At the DFT-LDA level, Y₂ScRh₃Ni₃In₃ (Imm2, no. 44) shows a theoretical band gap Eg of 0.00 eV. According to HSE, Ti₂Pt (I4/mmm, no. 139) has a N(E) within ~0.2 eV of EF of 0.426 states/eV per atom, a Fermi-surface average of vF of 6.590 10⁵ m/s, a Voigt–Reuss–Hill shear modulus of 78.42 GPa, a Hill-averaged Young's modulus of 205.5 GPa, a stiffness matrix element C11 of 272.5 GPa and a stiffness matrix element C12 of 143.5 GPa. At the SG4 level, Ga₅P₄Sb (R3m, no. 160) (at p = 4.5 GPa) shows a theoretical band gap Eg of 0.00 eV. At the rMS-RPBEl level, WRh₄ (I4/m, no. 87) shows a N(E) within ~0.2 eV of EF of 1.113 states/eV per atom. At the HSE level, MgB₂SeS₃ (Cm, no. 8) (ε_biax = +1.5% in the (100) plane) shows a lowest ω_opt(Γ) (< 0 if imaginary) of 97.66 cm^-1. According to rMS-RPBEl, AgCuAl2O4 (P-6m2) (+1% biaxial strain in the (0001) plane, other dimensions held) has a ΔE vs. the undeformed cell of 2.029 meV/atom and an average of the two in-plane principal stresses (tension taken as positive) of 3.507 GPa. According to GGA-PBEsol, Ba₄SbTe₂I (I4/mmm, no. 139) (remark: doubtful) has an electron effective mass m* of 0.31 m0. According to r²SCAN, NiGeO₃ (R3c, no. 161) (remark: not the ground state) has an E_form of -1.51 eV/atom. At the SevenNet-l3i5 (machine-learned potential) level, Hf₂Mo (P3̄m1, no. 164) shows a lowest ω_opt(Γ) (< 0 if imaginary) of 68.98 cm^-1. At the PBEsol+U level, BaSrCu₂S₂F₂ (P4mm, no. 99) (applied [110]–[001] shear of +1.2%) shows a ΔE vs. the undeformed cell of 0.349 meV/atom and a shear stress of 0.530 GPa. According to r²SCAN, Cr5FeIr2N2 (I4/mmm) (remark: doubtful) has an E_form of -0.21 eV/atom. According to GGA-PBEsol, NiGe (P213) has a N(E) within ~0.2 eV of EF of 0.428 states/eV per atom.